First-principles data

r2SCAN+rVV10 gives C20H16N6O8S2 in P-1, #2 a minimum hydrogen–nitrogen bond distance d_min of 1.02 angstrom, a minimum carbon–hydrogen bond distance d_min of 1.08 angstrom, a minimum oxygen–nitrogen bond distance d_min of 1.23 angstrom, a minimum carbon–oxygen bond distance d_min of 1.26 angstrom, a minimum carbon–nitrogen bond distance d_min of 1.31 angstrom and a C–C nearest-neighbor distance of 1.36 angstrom. DFT-r2SCAN predicts that Ag(OH)F in P212121, #19 has a minimum oxygen–hydrogen bond distance d_min of 1.00 angstrom, a minimum hydrogen–fluorine bond distance d_min of 1.57 angstrom and a minimum silver–fluorine bond distance d_min of 2.12 angstrom. r2SCAN+rVV10 predicts that AuZrTe2 in Amm2, #38 has a minimum gold–tellurium bond distance d_min of 2.85 angstrom and a minimum gold–zirconium bond distance d_min of 2.89 angstrom. r2SCAN+U gives Tl2W3MoO12 in C2/m a minimum tungsten–oxygen bond distance d_min of 1.87 angstrom, a minimum molybdenum–oxygen bond distance d_min of 1.99 angstrom and a minimum thallium–oxygen bond distance d_min of 2.75 angstrom. DFT-r2SCAN predicts that GaAsO3 in Cm has a minimum arsenic–oxygen bond distance d_min of 1.81 angstrom and a minimum gallium–oxygen bond distance d_min of 1.88 angstrom. DFT-r2SCAN gives Ca2Fe2N3 in C2/m a minimum iron–nitrogen bond distance d_min of 1.87 angstrom and a minimum calcium–nitrogen bond distance d_min of 2.37 angstrom. r2SCAN+rVV10 predicts that Sc(NH3)3Cl3 in P-1 has a minimum nitrogen–hydrogen bond distance d_min of 1.02 angstrom, a minimum scandium–nitrogen bond distance d_min of 2.26 angstrom and a minimum hydrogen–chlorine bond distance d_min of 2.35 angstrom. DFT-r2SCAN predicts that YMn2GaC in Cmcm, #63 has a minimum manganese–carbon bond distance d_min of 1.86 angstrom, a minimum manganese–gallium bond distance d_min of 2.49 angstrom and a minimum yttrium–carbon bond distance d_min of 2.68 angstrom. DFT-r2SCAN predicts that Zr2Ta3Ru in P63/mmc, #194 has a minimum tantalum–ruthenium bond distance d_min of 2.67 angstrom and a minimum zirconium–tantalum bond distance d_min of 3.08 angstrom. r2SCAN+rVV10 gives MgGa2I8 in C2/m, #12 a minimum gallium–iodine bond distance d_min of 2.51 angstrom and a minimum magnesium–iodine bond distance d_min of 2.90 angstrom. DFT-r2SCAN predicts that Zr5B2Te in I4/mcm, #140 has a B–B nearest-neighbor distance of 2.05 angstrom, a minimum zirconium–boron bond distance d_min of 2.52 angstrom and a minimum zirconium–tellurium bond distance d_min of 2.94 angstrom. DFT-r2SCAN gives MoCoRh2 in Cmcm, #63 a minimum molybdenum–rhodium bond distance d_min of 2.59 angstrom and a minimum cobalt–rhodium bond distance d_min of 2.62 angstrom. r2SCAN+rVV10 predicts that C18H14O4 in P-1, #2 has a minimum carbon–hydrogen bond distance d_min of 1.08 angstrom, a minimum carbon–oxygen bond distance d_min of 1.22 angstrom and a C–C nearest-neighbor distance of 1.37 angstrom. DFT-r2SCAN predicts that YZn11Ge in C2/m, #12 has a Zn–Zn nearest-neighbor distance of 2.50 angstrom, a minimum zinc–germanium bond distance d_min of 2.62 angstrom and a minimum yttrium–zinc bond distance d_min of 3.13 angstrom. DFT-r2SCAN gives La11Mg9Co4 in Cmmm a minimum magnesium–cobalt bond distance d_min of 2.96 angstrom, a minimum lanthanum–cobalt bond distance d_min of 3.00 angstrom, a Mg–Mg nearest-neighbor distance of 3.28 angstrom and a minimum lanthanum–magnesium bond distance d_min of 3.35 angstrom. r2SCAN+rVV10 predicts that Na2Cr2TiTe6 in C2/m has a minimum chromium–tellurium bond distance d_min of 2.75 angstrom, a minimum titanium–tellurium bond distance d_min of 2.78 angstrom and a minimum sodium–tellurium bond distance d_min of 3.17 angstrom.